DFT results

With r²SCAN+rVV10, we obtain for the (301) surface of Ba4PdSb2 (I-42d) a γ_surf of 0.65 J m⁻².